First-principles data

When In3AlAs4 in R3m (+2.4% uniaxial strain along [11-20], other dimensions held) is calculated with HSE12s, the calculated minimum vertical band gap is 0.708 eV, the strain energy per atom is 5.359 meV per atom and the uniaxial stress σ (positive in tension) is 2.608 GPa.

We ran HISS on ScNb2Si in P4/mmm (on the lattice of ScNb2Al) and found that its min. optical phonon freq. at Γ (imag. as negative) is 154.6 1/cm.

When Mg3PbSSe2Te in Cm, #8 is calculated with PBEsol+D3(BJ), the formation energy is -0.89 eV per atom.

We ran PET-OMAD-S (machine-learned potential) on C2Sb2Ti3V in P3m1, #156 and found that its elastic constant C44 is 97.92 GPa, its VRH Poisson's ratio is 0.272, its polycrystalline P-wave velocity is 6.163 km s⁻¹, its isotropic aggregate V_S is 3.449 km s⁻¹ and its Θ_D (elastic) is 472.6 K.

When Ba2GaO6Sb in Fm-3m, #225 is calculated with DFT-PBEsol, the average electron effective mass is 0.13 m_0.

We ran rVV10 on Ge2Se3Sn2Te in Pm, #6 and found that its formation energy is -0.29 eV per atom.

When ScZrRuPt intermetallic in F-43m, #216 (+2% biaxial strain in the (001) plane) is calculated with DFT-HSE06 (remark: without LO-TO splitting), the highest Γ-point phonon frequency is 275 1/cm.

We ran DD-RSH-CAM on TlCl in Cmcm and found that its calculated energy gap is 3.51 eV. As measured, TlCl (Pm-3m) has a band gap of 3.22 eV (indirect).

We ran DFT (LDA) on VRuCu2 intermetallic in P4/mmm, #123 and found that its average volume per atom is 11.9 A^3/atom.

We ran revPBE0 on Mn3ZnS2Te2 in Pm (+2.4% shear strain between [001] and [010]) and found that its net magnetic moment μ is 0.00 μB/atom.

When HfPdCuSn2 intermetallic in I-4m2, #119 is calculated with DFT-r2SCAN (remark: without LO-TO splitting), the highest Γ-point phonon frequency is 232 1/cm.

When AlAs3Ga3Sb in R3m, #160 is calculated with DFT-r2SCAN, the calculated energy gap is 0.32 eV.

When AgGaSnO4 in I-4 is calculated with DFT-PBEsol (remark: without LO-TO splitting), the highest Γ-point phonon frequency is 735 1/cm.

When Nb2MoAl in P42/mmc is calculated with PET-OMAD-S (machine-learned potential), the G_VRH is 73.12 GPa, the Young's modulus (Voigt–Reuss–Hill average) is 191.1 GPa, the elastic constant C11 is 285.9 GPa, the elastic constant C12 is 105.2 GPa, the elastic constant C13 is 102.3 GPa and the elastic constant C33 is 294.4 GPa.

We ran DFT-PBEsol on gallium aluminum antimonide (Ga4AlSb5) in Imm2, #44 (+4.5% shear strain between [001] and [010]) (remark: without LO-TO splitting) and found that its highest Γ-point phonon frequency is 315 1/cm.

We ran vdW-DF2 on zirconium silicide (Zr5Si) in R32, #155 and found that its calculated energy gap is 0.00 eV.

We ran DFT-PBEsol on CaPdAu intermetallic in Imma, #74 and found that its formation energy is -0.72 eV per atom.

We ran DFT-PBEsol on titanium rhodium platinum silicide (Ti2RhPtSi2) in P-6m2, #187 (on the lattice of Ti2RhPtGa2) and found that its density of states N(E) averaged over approximately E_F ± 0.2 eV is 0.611 states/eV per atom.

When dicalcium diphosphate in C2/m, #12 is calculated with DFT-PBEsol, the isotropic aggregate V_S is 3.906 km s⁻¹ and the Θ_D (elastic) is 552.5 K.

We ran DFT-r2SCAN on InBiTe2 in R3m and found that its average electron effective mass is 0.23 m_0.

When In2PdNi intermetallic in P4/mmm, #123 (+2.25% shear strain between [001] and [100]) is calculated with DFT (LDA), the min. optical phonon freq. at Γ (imag. as negative) is 45.05 1/cm.

When zinc metatitanate in Cmc2_1, #36 (-1.5% uniaxial strain along [010]) is calculated with DFT-HSE06, the calculated minimum vertical band gap is 4.160 eV. Measurements on unstrained ZnTiO3 (R-3) find a band gap of 3.1 eV.

We ran vdW-DF-C09 on CoAl2 intermetallic in Fm-3m, #225 and found that its min. optical phonon freq. at Γ (imag. as negative) is 266.5 1/cm.

We ran DFT-HSE06 on CuMnAs in P4/nmm (-3% biaxial strain in the (001) plane) (remark: not the ground state; doubtful: it relaxed to a cell whose proportions differ from the given one's by over 8%) and found that its net magnetic moment μ is 1.61 μB/atom.